Simulation summary

amorphous Ni50B35Ta15 by r²SCAN (remark: a learned potential made the glass) → harmonic lattice specific heat C_V at 500 K 0.380 J/g·K, harmonic lattice specific heat C_V at 600 K 0.390 J/g·K
amorphous 85La2O3-15Al2O3 (mol%) by r2SCAN+rVV10 (remark: a learned potential made the glass) → harmonic lattice specific heat C_V at 500 K 0.396 J/g·K, harmonic lattice specific heat C_V at 600 K 0.404 J/g·K